## an extra Mg atom in amorphous Si2N2O, charge 0, mean over cells
r²SCAN results
remark: a learned potential made the glass
Bader atomic charge of Mg at the TS of the hop: 1.72 e
net spin moment at the migration saddle point: 0 μB
Mg nearest-neighbor distance at the top of the migration barrier: 1.90 Å
deformation energy of the glass at the diffusion transition state: 6.70 eV

## amorphous Al2O3 with 7.2×10¹⁴ OH/cm², MoOCl4 adsorbed on a full inhibitor layer of acetic acid (bound by AcOH + OH* → C2H3O2* + H2O; 5.4 per nm²), less one molecule per cell,, cell footprint 1.11 nm², gas pressure set to 10 Pa
transition-state theory on optB88-vdW//r2SCAN+rVV10 results
remark: not checked against measurements; one patch of a glass that a learned potential made; the reference layer relaxed to a lower form; the slab has a lower form; with estimated vibrations
log10 θeq of the intact molecule at 400 °C, neglecting reactions: -5.2